{"compound": "Ba₂MnTiO₅", "space_group": "No. 46", "method": "r2SCAN+U", "net magnetization [Bohr magnetons per atom]": 0.00}
{"compound": "La₄Al₂O", "space_group": "No. 139", "method": "r²SCAN", "V/N [Å³ per atom]": 28.9}